Calculated properties

According to HSE06, tetragonal TaNi6In [P4/mmm, #123] (remark: without LO-TO splitting) has a top optical phonon of 262 cm⁻¹. According to SevenNet-l3i5 (machine-learned potential), rhombohedral CaLa2ZrO6 [R3, #146] (remark: without LO-TO splitting) has a top optical phonon of 611 cm⁻¹. According to r²SCAN, orthorhombic In3AlP4 [Amm2, #38] (remark: without LO-TO splitting) has a top optical phonon of 394 cm⁻¹. At the HSE06 level, tetragonal VNb2 [I4/mmm, #139] (in the unit cell of VMo2) (remark: without LO-TO splitting) shows a top optical phonon of 241 cm⁻¹. At the PBEsol level, tetragonal BeMg4S5 [I-4m2, #119] (remark: without LO-TO splitting) shows a top optical phonon of 532 cm⁻¹. According to PBEsol, rhombohedral CdZn5S6 [R3m, #160] (remark: without LO-TO splitting) has a top optical phonon of 345 cm⁻¹. According to PBEsol, rhombohedral MgHg6Te7 [R3m, #160] (-0.8% uniaxial strain parallel to [0001]) (remark: without LO-TO splitting) has a top optical phonon of 255 cm⁻¹. According to PET-OMAD-S (machine-learned potential), Mo2CoB2 [Immm] (+1% biaxial strain in the (001) plane, other dimensions held) (remark: without LO-TO splitting) has a top optical phonon of 593 cm⁻¹. At the r²SCAN level, orthorhombic Fe5Ru [Cmmm, #65] (remark: without LO-TO splitting) shows a top optical phonon of 301 cm⁻¹. At the r²SCAN level, rhombohedral SrSb2HfO6 [R3, #146] (remark: without LO-TO splitting) shows a top optical phonon of 723 cm⁻¹. According to r²SCAN, monoclinic Zn2Y2Cu2As3P [Cm, #8] (ε_biax = +1% in the (001) plane) (remark: without LO-TO splitting) has a top optical phonon of 285 cm⁻¹. At the r2SCAN+rVV10 level, SnCl2 [C2/m] (+1.2% biaxial strain in the (100) plane) (remark: without LO-TO splitting) shows a top optical phonon of 242 cm⁻¹.